Calculated properties

Ga(OH)2(H2O)-AsH2 + H2O2 reaction in water (Ga–As bond oxidation, cluster model of GaAs), 4 further explicit waters, etchant at 1 mol/L, an alternative to the lowest path found, multistep oxidation | LC-ωPBE-D3(BJ)/SMD//B3LYP-D4 (remark: this method missed its lab check; the metal has fewer neighbors than in many solids, so may react far more easily than its film; the metal may hold too few waters; ωB97M-V's barriers on metals are below measured ones) | Gibbs free energy of activation ΔG‡ at 25 °C for the greatest climb from the reactants or any previously reached minimum 129.1 kJ/mol
amorphous 2:2:1 indium-gallium-zinc oxide, O atom (bonded to 3 Ga; 2.99 Å from the defect) at interstitial H (charge +1; as a hydroxyl; nearest metals Ga at 2.5 Å, Ga at 2.5 Å, In at 2.6 Å, Ga at 2.7 Å and In at 3.1 Å) | LAK on r2SCAN geometries (remark: such values missed their lab check; a learned potential made the glass) | ¹⁷O C_Q 4.48 MHz
the gas-phase dissociation PhNHMe → C6H6N (SMILES [NH]c1ccccc1) + CH3, parent molecule: N-methylaniline | CCSD(T)//ωB97X-D3(BJ) (remark: not checked against measurements) | BDE(0 K) 3.07 eV
gallium monoarsenide [F-43m], (110) cleavage through a layer of interstitial H, 8.8 H per nm² or 2 per primitive cell of the plane, neutral cell, cut between atomic planes 2.00 Å apart, with Ga and As outermost on both sides | PBEsol on rescaled r2SCAN geometries (remark: not checked against measurements; the guests' form in the crystal is probably only metastable) | change in rigid work of separation per H atom relative to the pure crystal -0.13 eV | ideal cleavage strength (rigid separation, estimated at the opening where the r2SCAN stress peaks) 15.1 GPa | peak traction change Δσ_max/σ_max,0 relative to the pure crystal (estimated at the r²SCAN peak opening) -5.0 %
the reaction W(CH3)3(CH)* → W(CH3)3* + CH* on W(110) | harmonic transition-state theory on RPBE//rev-vdW-DF2 | log10(kf/s⁻¹) at 200 °C 4.6 | log10(kf/s⁻¹) at 300 °C 6.0 | log10(kf/s⁻¹) at 400 °C 6.9 | log10(k_rev/s⁻¹) at 300 °C, per site at unit coverages 2.8
bare Ir(111) surface, N atom (in C2H6N; bonded to 2 C, and to 2 Ir of the surface) of the adsorbed product of the step SiMe3* → SiMe2* + Me* (earlier: SiMe3(NMe2) dissociates at its bond to NMe2), coverage 0.98 per nm² | RPBE ΔSCF on r2SCAN+rVV10 geometries (remark: not checked against measurements; the product may have lower forms) | shift in nitrogen 1s binding energy, after adding the work function of the surface without adsorbate, from that of N bonded to 2 C and one Si in N,N-dimethyltrimethylsilylamine vapour 0.41 eV
gas-phase dissociation MoCpCl → MoCl + Cp | PBE0-D3(BJ)//ωB97X-D3(BJ) (remark: not checked against measurements) | BDE(0 K) 3.73 eV
amorphous 2:1:2 indium-gallium-zinc oxide, In atom (bonded to 6 O; to 5 O without the defect; 3.02 Å from the defect) at an O vacancy (charge +2; the missing O was bonded to 3 In; nearest metals In at 2.2 Å, In at 2.9 Å, In at 3.0 Å, Zn at 3.1 Å and Ga at 3.6 Å) | HSE06 on r2SCAN geometries (remark: such values missed their lab check, which had only other elements; a learned potential made the glass) | quadrupole coupling constant C_Q of ¹¹⁵In -329 MHz
the gas-phase reaction Cr(acac)3 + NH3 → Cr(NH2)(acac)2 + Hacac, acac: acetylacetonato | ωB97M(2)//PBE0-D3(BJ) (remark: not checked against measurements; the saddle lies below the separated products; the barrier from the reactants' complex may be much higher) | enthalpy of activation at 298 K (one step, relative to separated reactants) 133.4 kJ/mol
4H-carborundum [P63mc], substitutional Zn impurity at the C site (Zn_{C}), 4H polytype, hexagonal (h) C site, neutral, 2 unpaired electrons, 1e20 defects/cm³, averaged over directions | r2SCAN + T-matrix and Boltzmann transport (remark: this method missed its lab check; leaves out scattering by the defect's spin or reorientation; may not be converged in the phonon mesh) | loss of lattice thermal conductivity (LTC) at 300 K 70 % | increase in inverse thermal conductivity at 300 K 5.5 m K/kW
alpha-quartz SiO2 [P3221], Pt on Si's site, in its lowest form at each charge | r²SCAN (remark: not checked against measurements) | V_rel (q = 0) 26.2 Å3
indium monoarsenide [F-43m], substitutional Mg on the In sublattice at an anti-phase boundary on (110), after sliding sideways from the ideal structure, charge -1 | HSE06 on r2SCAN geometries (remark: not checked against measurements) | segregation energy at the site closest to the fault plane (negative = bound) 0.440 eV | segregation energy at the lowest-energy site near the fault (negative = bound) -0.052 eV
surface step CH3C(C)CHC* + O* → CH2C(C)CHC* + OH* on the (0001) face of ruthenium | rev-vdW-DF2 | stretched C-H bond length in the TS geometry (bond breaking) 1.54 Å | forming H-O bond distance at the TS 1.13 Å | magnitude of the TS imaginary frequency with the slab atoms held fixed 826 cm^-1 | net Bader charge on the adsorbate in the activated complex -1.58 e | zero-point vibrational energy correction to the forward reaction barrier -0.13 eV
Cu [Fm-3m], Bi on Cu's site at the intrinsic stacking fault on (111) | r²SCAN (remark: this method missed its lab check) | change in fault energy per 1% of sites, estimated for a dilute random solid solution -9.7 mJ/m²
bismuth-doped TiO2 anatase (2 Bi in place of titanium and 1 vacant oxygen site in 8 formula units), lowest arrangement found, stress-free, space group P-1, the ideal anatase cell's axes a ≤ b | PBEsol (remark: the same calculation in r2SCAN+rVV10 missed its lab check; the anatase cell is probably only metastable) | soft-mode frequency ωs in the a direction 234 cm^-1 | soft-mode frequency (E ∥ b) 181 cm^-1 | soft-mode frequency ωs in the c direction 108 cm^-1 | Δε_soft/ε_ion along a 0.11 | fractional soft-mode contribution to ε_ion along b 0.13 | soft-mode fraction of the ionic dielectric tensor component ε_ion,cc 0.16
wurtzite ZnO with Be on 50% of the cation sites, stress-free, one quasi-random Zn24Be24O48 cell | r²SCAN (remark: not checked against measurements; functionals disagree widely) | electromechanical coupling factor kt² 1.2 %
rutile TiO2 with 2 Ti replaced by Y and 1 oxygen vacancy in a supercell of 8 formula units, lowest arrangement found, (001) film at +2% biaxial strain, space group Imm2 | HSE06 on r2SCAN+rVV10 geometries (remark: not checked against measurements) | computed bandgap energy 4.2 eV
Pt5CdAs [P4/mmm], r2SCAN structure | HSE06 | resistivity–mean free path product for transport along a, constant-λ approximation 15.7 ×10⁻¹⁶ Ω m² | ρ₀λ product along c (constant mean free path approximation) 17.8 ×10⁻¹⁶ Ω m² | ρλ product (constant mean free path, from the direction-averaged conductivity) 16.3 ×10⁻¹⁶ Ω m²
reaction 2 Rh(acac)3(g) + 15/2 Al(CH3)2Cl(g) → Rh2Al5(s) + 5/2 AlCl3(g) + 6 CH3CHCH2(g) + 6 C2H4(g) + 3/2 C2H2(g) + 12 CO(g) + 12 H2(g), acac: acetylacetonate | RPBE//rev-vdW-DF2 (remark: this method missed its lab check, putting depositions too far uphill) | ΔE_elec of reaction 18.70 eV | Gibbs free energy change at 200 °C for gaseous reactants and products each at 1 bar -4.60 eV | Gibbs free energy change at 300 °C for gaseous reactants and products each at 1 bar -8.72 eV | Gibbs free energy change at 400 °C for gaseous reactants and products each at 1 bar -12.82 eV
fourth intermediate in the aqueous cleavage of the Si-O bond of SiF3-OAs(OH)2 (a cluster model of arsenic-doped oxide) by HF2⁻, 3 further explicit waters, etchant at 1 mol/L, associative path; at this point: adduct | B3LYP-D4/C-PCM | Si-O bond distance (bond to the leaving group) 1.779 Å
F segregant at the N-terminated Rh(111)/TiN(111) coincidence interface, one solute atom per 1.00 nm², matched at 16:13 surface cells, rotated by 13.9°, TiN strained by -0.4% and -0.4% | r²SCAN (remark: not checked against measurements; an idealized interface, with no sites tried inside the TiN; a lower, rearranged form isn't counted; the host has moments that may be an artifact) | free-surface segregation energy of a solute from a substitutional site in bulk Rh to the TiN fracture surface (negative if bound) -4.97 eV
monoclinic zirconium oxide [P21/c], O-O pair (O_{i}–O_{i}), charge +1, spin 1/2, about C1 symmetry, nucleus: Zr with 8 O at 2.05 to 2.83 Å, 2.83 Å from the atom with the most spin | r2SCAN on HSE06 geometries | quadrupolar coupling constant of ⁹¹Zr -35.0 MHz | Voronoi spin population of the atom -0.001 electrons
gas-phase reaction HfMeCl3 → HfMeCl2 + Cl | PBE0-D3(BJ) | Hf-Cl bond length to the leaving ligand in the reactant 2.314 Å | cumulative Wiberg-Mayer bond order of the leaving ligand to the remaining fragment 1.06 | reciprocal of the compliance constant of the bond that breaks 250 N/m | Bader charge of the leaving ligand in the reactant -0.63 e | vertical electronic dissociation energy (unrelaxed fragments) 545 kJ/mol
the gas-phase reaction Hf(MeCp)2(CH3)2 + Si(OH)2(OSiH3)2 → Hf(OSi(OH)(OSiH3)2)(MeCp)(CH3)2 + MeCpH, second reactant: a molecular model of a geminal silanol; surface modeled: silica; MeCpH: 1-methylcyclopentadiene | PW6B95-D3(BJ)//ωB97X-D3(BJ) (remark: not checked against measurements) | reaction enthalpy ΔHr (298 K) -11.2 kJ/mol
hexagonal boron nitride, nitrogen–boron divacancy (V_{N}–V_{B}), at the measured lattice, charge -1, spin 1/2, about C2v symmetry, nucleus: N with 3 B at 1.43 to 1.47 Å, 2.49 Å from the atom with the most spin, mean of 2 alike | PBEsol on HSE06 geometries | ¹⁴N isotropic hyperfine coupling constant 7.29 MHz | b(¹⁴N) in A∥ = a + 2b 1.23 MHz | ¹⁴N quadrupole coupling constant e²qQ/h -0.14 MHz | Voronoi spin population of the atom 0.019 electrons
gaseous MoOClBr, name: bromochlorooxomolybdenum | r2SCAN-D4//ωB97X-D3(BJ) (remark: the singlet is spin-contaminated, so the true gap is probably about twice this) | ΔE_elec(singlet − triplet) 0.18 eV
antipolar orthorhombic (Pbca) HfO2 doped with 9.38 cat.% Ni, charge-compensated by oxygen vacancies on 4.69% of the O sites, stress-free, one quasi-random Hf29Ni3O61 cell | r2SCAN+rVV10 (remark: an electronic state is unsure) | effective number of nearest neighbors of Ni 5.1 | average bond distance of Ni to its bonded neighbors 2.050 Å | effective number of nearest neighbors of Hf 6.6 | average bond distance of Hf to its bonded neighbors 2.123 Å | effective number of nearest neighbors of O 3.4 | average bond distance of O to its bonded neighbors 2.118 Å
an isolated pair of neutral Se and Nb atoms, lowest electronic state found | scalar-relativistic r2SCAN | highest occupied one-electron energy level at an internuclear separation of 0.3 Å -3.82 eV | highest occupied one-electron energy level at an internuclear separation of 0.35 Å -4.41 eV | highest occupied one-electron energy level at an internuclear separation of 0.4 Å -4.49 eV | highest occupied one-electron energy level at an internuclear separation of 0.45 Å -4.83 eV | highest occupied one-electron energy level at an internuclear separation of 0.5 Å -3.31 eV | highest occupied one-electron energy level at an internuclear separation of 0.6 Å -3.33 eV
excess Mg atom in non-crystalline Al3O3N, Fermi level at mid-gap | DD-PBE0 on r2SCAN geometries (remark: not checked against measurements; a learned potential made the glass) | ground-state charge state 2 e
Mo-doped t-ZrO2 (P42/nmc) with 6.25% of cation sites substituted and 3.12% of cation sites vacant for charge compensation, stress-free, one quasi-random Zr29Mo2O64 cell | PBEsol (remark: not checked against measurements; the tetragonal cell is distorted, and is tetragonal only on average) | mean electronic dielectric constant 5.64
a-Al2O3 with a surface OH coverage of 7.2 per nm², reaction [C2H3O2]* + WF6 → F* + [C2H3O2]WF5* at a full inhibitor layer of acetic acid (bound by AcOH + OH* → C2H3O2* + H2O; 5.4 per nm²), 1.11 nm² cell, gas at 10 Pa | transition-state theory on ωB97M-V//r2SCAN+rVV10 (remark: not checked against measurements; an unconfirmed saddle; one patch of a glass that a learned potential made; other bonds change too; the product can fall back, so it assumes a further step that takes 1 s; the reference layer relaxed to a lower form; the slab has a lower form; with estimated vibrations) | base-10 logarithm of the per-site net rate in s⁻¹ at 250 °C, assuming no competing reactions -15.3 | base-10 logarithm of the per-site net rate in s⁻¹ at 400 °C, assuming no competing reactions -14.8 | base-10 logarithm of the per-site net rate in s⁻¹ at 550 °C, assuming no competing reactions -14.5
gaseous Ga(SiH3)⁻, doublet, anion of: (silyl)gallium | ωB97X-D3(BJ) | vibrational zero-point energy 0.603 eV | lowest harmonic wavenumber ν̃_min 231 cm^-1 | highest harmonic vibrational frequency 2051 cm^-1